{"compound": "rock-salt MgO with 2 Al for Mg and 2 N for O in 16 formula units", "system": "lowest arrangement found, stress-free, space group Fmmm", "method": "DD-PBE0 on r2SCAN+rVV10 geometries", "remark": "not checked against measurements", "calculated band-gap energy [eV]": 6.43}
{"compound": "polar orthorhombic (Pca21) HfO2 with Y on 6.25% of the cation sites, Gd on 6.25% of the cation sites and compensating vacancies on 3.12% of the O sites", "system": "stress-free, one quasi-random Hf28Y2Gd2O62 cell, uniform polarization reversal with the polar and spacer layers swapping roles", "method": "HSE06 on r2SCAN+rVV10 geometries", "remark": "4f levels left out", "calculated band-gap energy (at the transition state) [eV]": 5.57}
{"compound": "indium-doped HfO2, monoclinic P21/c polymorph, 6.25% cation-site substitution, 1.56% of O sites vacant as compensation", "system": "lattice-matched to the polar phase's (001) plane under +2% biaxial strain, own minimum-energy orientation, cation disorder from a single Hf30In2O63 SQS", "method": "r2SCAN+rVV10", "remark": "not checked against measurements", "calculated band-gap energy (counting any defect levels) [eV]": 3.85}
{"compound": "perovskite BaTiO3 with 1 Sc for Ti and 1 Nb for Ti in 8 formula units", "system": "lowest arrangement found, stress-free, space group Cm", "method": "r2SCAN+rVV10", "remark": "not checked against measurements", "calculated band-gap energy [eV]": 2.38}
{"compound": "polar orthorhombic ZrO2 (space group 29) with a cation-site Ti fraction of 12.5%", "system": "(111) epitaxial film, biaxial strain of +2%, alloy modelled by one Zr28Ti4O64 SQS, spatially uniform switching where the spacer layers turn polar and the polar layers turn into spacers", "method": "HSE06 on r2SCAN+rVV10 geometries", "remark": "the polar phase is strongly distorted; the band's highest image may be no saddle", "calculated band-gap energy (at the transition state) [eV]": 4.79}
{"compound": "zinc blende ZnO with Na on 25% of the cation sites and Al on 25% of the cation sites", "system": "stress-free, one quasi-random Zn24Na12Al12O48 cell", "method": "HSE06 on r2SCAN+rVV10 geometries", "remark": "this method missed its lab check", "calculated band-gap energy (counting any defect levels) [eV]": 2.20}
{"compound": "layered hexagonal GaN co-doped with 16.7 cat% Mg and 16.7 cat% Zr, held flat", "system": "epitaxially strained to the (0001) plane of the wurtzite phase at -2% biaxial strain, single Ga32Mg8Zr8N48 SQS", "method": "r2SCAN meta-GGA", "remark": "the same calculation in HSE06 missed its lab check", "calculated band-gap energy (counting any defect levels) [eV]": 1.99}
{"compound": "HfO2:La,P (3.12 and 3.12 cat%, respectively) in the monoclinic P21/c phase", "system": "unstressed, disorder represented by a single Hf30LaPO64 quasirandom cell", "method": "r2SCAN+rVV10", "remark": "not checked against measurements", "calculated band-gap energy (counting any defect levels) [eV]": 4.75}
{"compound": "monoclinic Hf0.25Zr0.75O2, space group P21/c, with Si substituted on 6.25% of the cation sublattice", "system": "unstressed, disorder represented by a single Zr23Hf7Si2O64 quasirandom cell", "method": "DFT-LDA", "remark": "not checked against measurements", "calculated band-gap energy (counting any defect levels) [eV]": 3.74}
{"compound": "Pca2₁ ZrO2 with 12.5% Gd on cation sites and 6.25% F on anion sites", "system": "unstressed, disorder represented by a single Zr28Gd4O60F4 quasirandom cell", "method": "HSE06 on r2SCAN+rVV10 geometries", "remark": "not checked against measurements; 4f levels left out", "calculated band-gap energy (counting any defect levels) [eV]": 5.50}
{"compound": "a bilayer of boron phosphide on WSSe (Se-W-S from the bottom) in AbA Bc stacking", "system": "sites lettered from the bottom, anions in capitals, strained to a common lattice", "method": "HSE06 on r2SCAN+rVV10 geometries", "remark": "not checked against measurements", "calculated band-gap energy [eV]": 1.30}
{"compound": "wurtzite ZnS doped with 16.7% Mg on the cation sites", "system": "stress-free, single Zn40Mg8S48 special quasirandom structure, collective polarization reversal through the hexagonal-BN-like intermediate", "method": "HSE06 on r2SCAN+rVV10 geometries", "calculated band-gap energy (at the transition state) [eV]": 2.70}
{"compound": "perovskite cell of 8 BaTiO3 units with 1 of its barium atoms replaced by lead", "system": "unstressed R3m structure", "method": "DD-PBE0 on r2SCAN+rVV10 geometries", "remark": "not checked against measurements", "calculated band-gap energy [eV]": 3.84}
{"compound": "polar orthorhombic (Pca21) ZrO2 with Al on 6.25% of the cation sites and compensating vacancies on 1.56% of the O sites, with the dopants filling adjacent cation planes in turn, normal to the polar phase's b axis", "system": "stress-free, Zr30Al2O63 cell", "method": "HSE06 on r2SCAN+rVV10 geometries", "remark": "not checked against measurements", "calculated band-gap energy (counting any defect levels) [eV]": 5.26}
{"compound": "polar orthorhombic Hf0.5Zr0.5O2 (space group 29) with a cation-site Ti fraction of 12.5%", "system": "(111) epitaxial film, +2% biaxial strain, alloy modeled by one Hf14Zr14Ti4O64 SQS", "method": "HSE06 on r2SCAN+rVV10 geometries", "remark": "not checked against measurements", "calculated band-gap energy (counting any defect levels) [eV]": 4.65}
{"compound": "antiparallel bilayer CaI2 with AbC AcB stacking", "system": "atomic planes listed from the bottom, A/B/C for anions and a/b/c for cations", "method": "HSE06 on r2SCAN+rVV10 geometries", "remark": "not checked against measurements", "calculated band-gap energy [eV]": 4.89}
{"compound": "(Y, V)-codoped t-HfO2 (P42/nmc) with dopants on 3.12% and 3.12% of cation sites, respectively", "system": "unstressed, disorder represented by a single Hf30YVO64 quasirandom cell", "method": "HSE06 hybrid DFT", "remark": "not checked against measurements; the tetragonal cell is distorted, and is tetragonal only on average", "calculated band-gap energy (counting any defect levels) [eV]": 4.01}
{"compound": "bilayer of SnSSe (S-Sn-Se from the bottom) on SnSSe (Se-Sn-S from the bottom) in AcB AcB stacking", "system": "atomic planes listed from the bottom, A/B/C for anions and a/b/c for cations", "method": "HSE06 on r2SCAN+rVV10 geometries", "remark": "not checked against measurements", "calculated band-gap energy [eV]": 1.66}
{"compound": "HfO2 (polar orthorhombic Pca2₁) doped with Er on 6.25% of the cation sublattice and charge-balanced by vacancies on 1.56% of O sites", "system": "(111) epitaxial film, biaxial strain of -2%, alloy modelled by one Hf30Er2O63 SQS, spatially uniform switching where the spacer layers turn polar and the polar layers turn into spacers", "method": "HSE06 on r2SCAN+rVV10 geometries", "remark": "4f levels left out", "calculated band-gap energy (at the transition state) [eV]": 5.31}
{"compound": "bilayer of WSiGeN4 (N-Si-N-W-N-Ge-N from the bottom) on WSi2N4 in AbBcBbA CbBaBbC stacking", "system": "sites labeled bottom to top, uppercase for anions and lowercase for cations, strained to the same lattice parameter", "method": "r2SCAN+rVV10", "remark": "not checked against measurements", "calculated band-gap energy [eV]": 2.00}
{"compound": "(Y, V)-codoped t-ZrO2 (P42/nmc) with dopants on 9.38% and 9.38% of cation sites, respectively", "system": "unstressed, disorder represented by a single Zr26Y3V3O64 quasirandom cell", "method": "HSE06 on r2SCAN+rVV10 geometries", "remark": "not checked against measurements", "calculated band-gap energy (counting any defect levels) [eV]": 3.69}
{"compound": "HfO2 + 6.25 at.% Y (cation basis), orthorhombic Pbca, antipolar, with 1.56% of O sites empty to balance the dopant charge", "system": "lattice-matched to the polar phase's (111) plane under -2% biaxial strain, own minimum-energy orientation, cation disorder from a single Hf30Y2O63 SQS", "method": "DFT-LDA", "remark": "not checked against measurements", "calculated band-gap energy (counting any defect levels) [eV]": 3.84}
{"compound": "wurtzite GaN with Zn on 12.5% of the cation sites and Sn on 12.5% of the cation sites", "system": "stress-free, one quasi-random Ga36Zn6Sn6N48 cell", "method": "HSE06 on r2SCAN+rVV10 geometries", "remark": "this method missed its lab check", "calculated band-gap energy (counting any defect levels) [eV]": 1.76}
{"compound": "layered hexagonal AlN co-doped with 16.7 cat% Zn and 16.7 cat% Si, held flat", "system": "epitaxially strained to the (0001) plane of the wurtzite phase at +3% biaxial strain, single Al32Zn8Si8N48 SQS", "method": "r2SCAN+rVV10", "remark": "the same calculation in HSE06 missed its lab check", "calculated band-gap energy (counting any defect levels) [eV]": 2.79}
{"compound": "polar orthorhombic (Pca21) Hf0.5Zr0.5O2 with Sr on 6.25% of the cation sites and compensating vacancies on 3.12% of the O sites", "system": "clamped to the polar phase's (111) plane at -2% biaxial strain, in its own lowest orientation, one quasi-random Hf15Zr15Sr2O62 cell", "method": "r2SCAN+rVV10", "remark": "not checked against measurements", "calculated band-gap energy (counting any defect levels) [eV]": 4.23}
{"compound": "ZrO2:Ba,Ta (6.25 and 12.5 cat%, respectively) in the monoclinic P21/c phase", "system": "unstressed, disorder represented by a single Zr26Ta4Ba2O64 quasirandom cell", "method": "r2SCAN meta-GGA", "remark": "not checked against measurements", "calculated band-gap energy (counting any defect levels) [eV]": 3.66}
{"compound": "layered hexagonal (held flat) GaN with Ca on 4.17% of the cation sites and Ge on 4.17% of the cation sites", "system": "stress-free, one quasi-random Ga44Ca2Ge2N48 cell", "method": "HSE06 on r2SCAN+rVV10 geometries", "remark": "this method missed its lab check", "calculated band-gap energy (counting any defect levels) [eV]": 2.55}
{"compound": "Pca2₁ ZrO2 with 6.25% Sc on cation sites and 3.12% H on anion sites", "system": "unstressed, one Zr30Sc2O62H2 SQS, uniform polarization inversion, polar → tetragonal → reversed polar", "method": "HSE06 on r2SCAN+rVV10 geometries", "calculated band-gap energy (at the transition state) [eV]": 5.51}
{"compound": "vdW bilayer of In2S3 with α-In2Se3-type layers stacked AcBbA BcCaB and their four-coordinate sides in contact", "system": "under 8 GPa of vertical compressive stress, atomic planes lettered upward, capitals mark anions", "method": "HSE06 on r2SCAN+rVV10 geometries", "remark": "not checked against measurements; a layer's own planes slip at some shifts, so it may keep its form only by symmetry", "calculated band-gap energy [eV]": 1.89}
{"compound": "rock salt-type Zn0.67Mg0.33O:Ca (8.33% of cations)", "system": "unstressed, disorder represented by a single Zn28Mg16Ca4O48 quasirandom cell", "method": "HSE06 on r2SCAN+rVV10 geometries", "remark": "this method missed its lab check", "calculated band-gap energy (counting any defect levels) [eV]": 3.66}
{"compound": "layered hexagonal AlN co-doped with 8.33 cat% Li and 16.7 cat% Hf, held flat", "system": "unstressed, disorder represented by a single Al36Hf8Li4N48 quasirandom cell", "method": "HSE06 on r2SCAN+rVV10 geometries", "remark": "this method missed its lab check", "calculated band-gap energy (counting any defect levels) [eV]": 2.62}
{"compound": "layered hexagonal AlN co-doped with 8.33 cat% Mg and 8.33 cat% Si, held flat", "system": "epitaxially strained to the (0001) plane of the wurtzite phase at -1% biaxial strain, single Al40Mg4Si4N48 SQS", "method": "DFT-LDA", "remark": "the same calculation in HSE06 missed its lab check", "calculated band-gap energy (counting any defect levels) [eV]": 3.45}